According to r²SCAN, a substitutional Al impurity at the C site in 4H-carborundum (4H phase, q = -1, C lattice site with 4 C–Si distances of 1.89 Å) (remark: such values missed their lab check; metastable, as the same atoms form a lower defect) has an initial-state C 1s binding-energy shift from the perfect crystal (mean over 9 atoms 3.2 Å from the defect's centre, the lower in value of 2 sorts there) of -0.41 eV and an initial-state C 1s binding-energy shift from the perfect crystal (one atom 3.2 Å from the defect's centre, the higher in value of 2 sorts there) of -0.35 eV.